Computed values

At the r2SCAN0 level, BaB$_6$ (No. 221) shows a G$_{iso}$ of 145 GPa, an isotropic modulus of elasticity E of 332 GPa, an effective isotropic Poisson ratio of 0.143, a c$_{11}$ of 414 GPa, a c$_{12}$ of 25.6 GPa and a c$_{13}$ of 25.6 GPa. Experiment gives it a Young's modulus of 385 GPa (298 K).
At the PBEsol level, alpha-CaSiN$_2$ shows a ΔE$_f$ of -1.4 eV/atom.
At the MS2 level, CdCl2-type NiI2 (R-3m) shows a volume per atom of 31 A^3/atom.
At the rev-vdW-DF2 level, Li4GeS4 (Pnma) shows a ΔE$_f$ of -1.1 eV/atom.